DFT results

With harmonic transition-state theory on RPBE//rev-vdW-DF2, we obtain for the reaction TiBr4* + Si* → TiBr3* + SiBr* on Si-terminated TiSi(210) (axes b < c < a) a log₁₀(k_1/s⁻¹), forward step, per site with θ = 1 for each adsorbed reactant, T = 200 °C of 7.8, a log₁₀(k_1/s⁻¹), forward step, per site with θ = 1 for each adsorbed reactant, T = 300 °C of 8.5, a log₁₀(k_1/s⁻¹), forward step, per site with θ = 1 for each adsorbed reactant, T = 400 °C of 9.1 and a lg(k_rev/s⁻¹) at 300 °C, site-normalised, unit coverages of 6.2.
Calculations on the Hf_Be defect in wurtzite BeO with HSE yield a zero-phonon transition energy for hole capture by the q = +1 defect of 5.60 eV, a relaxation energy E_rel (hole capture, initial charge +1) of 1.14 eV, an average phonon energy ⟨ħω⟩ for hole trapping at a defect of charge +1 of 103 meV, a lower-bound estimate of the Huang–Rhys parameter S for hole trapping in charge state +1 of 11.1, a classical barrier for nonradiative hole capture in charge state +1 of 4.36 eV and a PL peak position for radiative hole capture by the +1 charge state of 4.46 eV.
Calculations on an In atom (bonded to 6 O; 3.88 Å from the defect) at an O vacancy holding one H (charge -1; as H on metal; the missing O was bonded to 3 Ga; nearest metals Ga at 1.8 Å, Ga at 1.9 Å, Ga at 2.2 Å, Ga at 3.3 Å and Ga at 3.9 Å) in a-In-Ga-O (cation ratio In:Ga = 1:5) with HSE06 on r2SCAN geometries (remark: such values missed their lab check, which had only other elements; a learned potential made the glass; metals trap two of the electrons, and in HSE06 such forms are almost never as stable as charge +1) yield a ¹¹⁵In NMR quadrupolar coupling parameter C_Q of 144 MHz.
With B2GP-PLYP-D3(BJ)//ωB97X-D3(BJ), we obtain for the reaction WOF(g) + e⁻ → WF⁺(g) + O⁻(g) + e⁻ (remark: not checked against measurements) a thermochemical onset at 0 K of 14.51 eV.
With r2SCAN + transition-state theory with a kT/h prefactor, we obtain for an O vacancy near the interface of a HfO2 and SiO2 bilayer on Si(001), HfO2 outermost (0.3 Å into the Si from interface 1, the upper (001) face of Si against SiO2, total charge 0, reaction: Si-Si + H2 → Si-H + H-Si) (remark: one path at one site in one model; not checked against measurements) a log10(k_forward [s⁻¹]), ZPE included, at 125 °C of -16.3, a log10(k_forward [s⁻¹]), ZPE included, at 400 °C of -4.1, a log10 k_r (s⁻¹, ZPE-corrected, T = 125 °C) of -4.5 and a log10 k_r (s⁻¹, ZPE-corrected, T = 400 °C) of 2.8.
With rev-vdW-DF2//r2SCAN+rVV10, we obtain for the reaction HBr(g) → HBr(surface, split or whole) on initially bare InP(110), after adsorbing 4.1 HBr per nm² (1.47 nm² cell) (remark: r2SCAN+rVV10 missed its lab check on metals) a mean differential reaction energy over the range from zero to this coverage of -1.72 eV and a mean reaction energy between 2.0 nm⁻² and this coverage of -1.76 eV.
Calculations on Mg on Al's site in wurtzite AlN (space group P63mc) (charge -1, no free-carrier scattering, 1e20 defects/cm³, averaged over directions) with r2SCAN + T-matrix and Boltzmann transport (remark: this method missed its lab check on dopants that give free carriers; the defect's scattering is probably a little low) yield a reduction in lattice thermal conductivity at 300 K of 19 % and a Δ(1/κ) at 300 K of 0.69 m K/kW.
Calculations on a suspended 18-cation-layer-thick TiO2 membrane cut parallel to the (110) plane of anatase (I41/amd) (pristine surface) with r2SCAN+rVV10 (remark: the same calculation in HSE06 missed its lab check; the k-mesh can miss a band edge) yield a depth of the bulk valence band maximum below the average of the two surface vacuum levels of 7.30 eV.
Calculations on a vacancy of O in HfO2 (space group Pca21) (charge +1, spin 1/2, on the O site with 3 Hf at a mean 2.10 Å, about C1 symmetry, nucleus: O with 4 Hf at 2.09 to 2.34 Å, 4.49 Å from the atom with the most spin) with r2SCAN on HSE06 geometries (remark: the electron may be partly the host's own) yield a spin-up minus spin-down electron count in the atom's Voronoi cell of 0.064 electrons.
With rev-vdW-DF2, we obtain for c-[C(C(C)(CH2))CHCHC(CO)CHCH] adsorbed on Ru(10-11) (remark: this method missed its lab check) an E_form (ref. CH4(g), H2O(g), H2(g)) of 7.84 eV.
Calculations on neutral Si–N hydrolysis of Si(NH2)F2-NH2 (Si3N4 cluster model) in water (model with 3 extra explicit waters, reacting associatively in pure water) with LC-ωPBE-D3(BJ)/SMD//B3LYP-D4 (remark: this method missed its lab check; the change with temperature is unreliable; ωB97M-V's Si-N barriers are far below those from measured etch rates) yield a log10 k (Eyring, per bond, k in s⁻¹, 80 °C, pure water) of 5.6 and a log10 k (Eyring, per bond, k in s⁻¹, 160 °C, pure water) of 5.3.
With PBE0-D3(BJ) on r2SCAN+rVV10 geometries, we obtain for one He atom in a-SiC:H with 42 at.% H (modeled as Si40C44H60) (at the bottleneck of one cell, in a ring of 12 Si and 12 C atoms, centered 1.6 Å from the nearest atom of the unperturbed glass, shortest contact He–H 1.82 Å) (remark: not checked against measurements; the glass is a bond-switching model) an E_TS − E_gas for permeation (TS: highest point of the easiest path through the glass, gas: free-gas reference state) of 0.56 eV and a diffusion barrier (highest point on the lowest-barrier path through the glass, relative to the lowest-energy site) of 0.54 eV.
Calculations on gaseous SnCl4(SMe2) with PBE0-D3(BJ) yield a Sn-Cl bond length (central atom to ligand) of 2.330 angstrom, a Sn-S bond length (central atom to ligand) of 2.739 angstrom, a q_IAO of the central Sn of 1.22 e and a q(Sn) of the central atom from Bader analysis of 2.05 e.
Calculations on the gas-phase reaction Si(iBu)4 → SiH(iBu)3 + Me2C=CH2 with PBE0-D3(BJ) (remark: not checked against measurements) yield a reaction enthalpy at 298 K of 115.8 kJ mol⁻¹ and an entropy of reaction at 298 K and 1 bar of 201 J/(mol K).
Calculations on an In atom (bonded to 6 O at 2.15 to 2.34 Å) in a-In-Ga-O (cation ratio In:Ga = 3:1) (non-defective cell, melt-quench realization 4) with HSE06 on r2SCAN geometries (remark: such values missed their lab check, which had only other elements; a learned potential made the glass) yield a ¹¹⁵In NMR quadrupolar coupling parameter C_Q of -172 MHz.
Calculations on Al on Hf's site in HfZrO4 (space group Pc) (polar orthorhombic phase, Hf and Zr in alternate (001) planes, charge 0, spin 1/2, about C1 symmetry, nucleus: Hf with 7 O at 2.01 to 2.44 Å, 2.44 Å from the atom with the most spin) with PBEsol on HSE06 geometries (remark: a lower, rearranged state exists) yield a spin-up minus spin-down electron count in the atom's Voronoi cell of -0.007 electrons.
Calculations on H loss from CH3C(CH3)CH3* to give CH3C(CH2)CH3* and H* on the N-terminated (10-11) facet of epsilon-TaN with optB88-vdW//rev-vdW-DF2 (remark: not checked against measurements) yield an energy change of the surface reaction, each species adsorbed on its own of -1.13 eV.
Calculations on an ordered monolayer of the carboxylic acid C13H26O2 (R-COOH → RCOO* + ½ H2, R = dodecyl) on bare (110)-oriented tantalum surface (3.72 × 10¹⁴ molecules/cm², 2 per cell) with rev-vdW-DF2 (remark: this kind of calculation missed its lab check; a carboxylate has bent over, and binds through its carbon too) yield a height of the monolayer's topmost atom above that of the uncoated surface, excluding hydrogen atoms of 12.8 angstrom.
With r2SCAN+rVV10, we obtain for a 3-atom Ta cluster on α-cristobalite SiO2(101) with 4.9 single silanols per nm² (lowest form found, unreacted with the surface) (remark: this method missed its lab check; may include a change of the surface itself; a much lower form may have been missed; rests on an intact structure that is metastable against reacting with the surface) an E_b = [n E_adatom/slab − E_cluster/slab − (n − 1) E_slab]/n of 2.86 eV, a single-atom removal energy, referenced to an isolated adatom on the surface of 4.65 eV, a formation energy per atom relative to the bulk metal of 4.23 eV and a per-atom atomization energy of the supported cluster, to free atoms and the bare surface of 4.08 eV.
With DD-RSH-CAM, we obtain for the In_Ge defect in diamond-cubic Ge a minimum In–Ge interatomic distance in charge state 0 of 2.54 angstrom and an off-center displacement of In (charge state 0) of 0.01 angstrom.
With PBE0-D3(BJ)//ωB97X-D3(BJ), we obtain for the reactant-complex minimum on the gas-phase potential energy surface for the addition MoO2F2 + H2O → MoO(OH)2F2 (calculated as a singlet) (remark: not checked against measurements) a 298 K enthalpy referenced to the isolated reactants of -43.9 kJ mol⁻¹.
Calculations on an ordered monolayer of the amine C10H6F17N (R-NH2 → RNH2*, R = 1H,1H,2H,2H-perfluorodecyl) on bare (111)-oriented copper surface (3.64 × 10¹⁴ molecules/cm², 2 per cell) with optB88-vdW on rev-vdW-DF2 geometries (remark: not checked against measurements) yield an average reaction energy per adsorbate (uncoated surface and gas as reference, negative = favourable) of -1.77 eV.
Calculations on near-interface H interstitial in SiO2/Si(110) (5.2 Å deep in the amorphous SiO2 measured from interface #2, number of bonds: 1 to O for charge +1 e, 1 to Si for charge -1 e) with r²SCAN (remark: one site in one model; one charge is only metastable; a lower state of another sort isn't counted; the same calculation in HSE06 missed its lab check) yield a +1/0 CTL with respect to the VBM of Si of 1.27 eV.
Calculations on the Ta_B defect in zinc-blende BP (space group No. 216) (q = +2, with off-site relaxation of the tantalum atom) with r²SCAN yield an on-site force constant of Ta along the softest direction of 10.2 eV/Å², a Ta self-force constant in the principal direction of intermediate stiffness of 33.7 eV/Å² and an on-site spring constant k_max of tantalum in the direction of greatest stiffness of 33.7 eV/Å².
Calculations on Mn–OAc bond cleavage in gas-phase Mn(OAc) with ωB97M-V//ωB97X-D3(BJ) (remark: not checked against measurements) yield a D_0 of 3.56 eV.
Calculations on half-Heusler NiZnSb with HSE (remark: not checked against measurements) yield a combined area of the spin-up and spin-down Fermi surfaces of 31.0 Å⁻², an average Fermi velocity of 11.2 ×10⁵ m/s and a Fermi-level DOS per atom of 0.296 states/(eV atom).
Calculations on the elementary step CH3C* → CH3* + C* on the silicon-terminated (011) surface of IrSi (indexed with b < a < c) with harmonic transition-state theory on optB88-vdW//rev-vdW-DF2 (remark: the same calculation in rev-vdW-DF2 missed its lab check on barriers) yield a log₁₀ of the forward rate constant k_f (s⁻¹) at 200 °C of -10.4, a log₁₀ of the forward rate constant k_f (s⁻¹) at 300 °C of -6.4, a log₁₀ of the forward rate constant k_f (s⁻¹) at 400 °C of -3.5 and a lg(k_rev/s⁻¹) at 300 °C, site-normalised, unit coverages of -1.5.
With r²SCAN, we obtain for a Ga atom (bonded to 4 O; 3.28 Å from the defect) at interstitial H (charge -1; as a hydroxyl; nearest metals In at 2.4 Å, In at 2.6 Å, Zn at 2.6 Å, In at 2.6 Å and In at 3.3 Å) in amorphous InGaZnO_x (In/Ga/Zn molar ratio 2/1/1) (remark: such values missed their lab check; a learned potential made the glass; it may ionize in a larger cell; metals trap two of the electrons, and in HSE06 such forms are almost never as stable as charge +1) a C_Q (e²qQ/h) of ⁷¹Ga of 12.2 MHz and an EFG tensor asymmetry of 0.68.
Calculations on the gas-phase dissociative ionization e⁻ + PO2I → PO2 + I⁺ + 2 e⁻ with B2GP-PLYP-D3(BJ)//ωB97X-D3(BJ) (remark: not checked against measurements) yield a thermochemical onset at 0 K of 12.41 eV.
Calculations on an isolated neutral Sb–Ba atom pair (ΔE = E_pair − ΣE_atom, lowest electronic state identified) with scalar-relativistic PBE0 (remark: not checked against measurements) yield an interaction energy ΔE_int at 0.8 Å of 785.3 eV, an interaction energy ΔE_int at 0.9 Å of 502.7 eV, an interaction energy ΔE_int at 1 Å of 326.2 eV, an interaction energy ΔE_int at 1.1 Å of 218.2 eV, an interaction energy ΔE_int at 1.2 Å of 149.8 eV and an interaction energy ΔE_int at 1.3 Å of 104.7 eV.
Calculations on the aqueous reaction H2O2 + H12Si6 (SMILES [SiH2]1[SiH2][SiH2][SiH2][SiH2][SiH2]1) → H2O + H12OSi6 (SMILES O1[SiH2][SiH2][SiH2][SiH2][SiH2][SiH2]1) (1 M in pure H2O, no dissociation, no explicit solvent waters) with r2SCAN-D4/SMD//B3LYP-D4 (remark: checked against only a few measurements) yield a free-energy change ΔG from reactants to products at 25 °C of -464.4 kJ mol⁻¹.
With optB86b-vdW on r2SCAN geometries, we obtain for Ge migration by the vacancy mechanism in Ti2N (space group P42/mnm) (on Ti's site, paired with a vacancy of Ti, rich limits set by the pure elements or spontaneous vacancies, ignoring other compounds) (remark: the same calculation in r2SCAN missed its lab check; diffusion in real samples may be far faster) a diffusion activation energy at the equilibrium vacancy concentration under Ti-rich conditions of 5.35 eV and a diffusion activation energy at the equilibrium vacancy concentration under N-rich conditions of 3.17 eV.